Calculated properties

At the r2SCAN+rVV10 level, the (001) surface of antipolar orthorhombic (Pbca) HfO2 (long axis a, with water at a chemical potential of -1.0 eV from a free molecule's energy at 0 K, lowest termination found) (remark: this method missed its lab check) shows a surface energy of 1.36 J/m². At the r2SCAN+rVV10 level, the (112) surface of tetragonal (P42/nmc) Hf0.5Zr0.5O2 (indexed on the primitive cell, with water at a chemical potential of -1.0 eV from a free molecule's energy at 0 K, lowest termination found) (remark: this method missed its lab check) shows a surface energy of 1.07 J/m². At the r2SCAN+rVV10 level, the (010) surface of antipolar orthorhombic (Pbca) ZrO2 (long axis a, with water at a chemical potential of -1.5 eV from a free molecule's energy at 0 K, lowest termination found) (remark: this method missed its lab check) shows a surface energy of 1.48 J/m². According to r2SCAN+rVV10, the (11-20) surface of α (corundum, R-3c) Al2O3 (with water at a chemical potential of -1.5 eV from a free molecule's energy at 0 K, lowest termination found) (remark: this method missed its lab check) has a surface energy of 1.91 J/m².